Calculated properties

We ran r2SCAN on platinum aluminum oxide (PtAlO2) (R-3m) and found that its enthalpy of formation is -2.2 eV per atom.
We ran r2SCAN on NiCoPt2Ca2P4 (C222) and found that its enthalpy of formation is -0.9 eV per atom.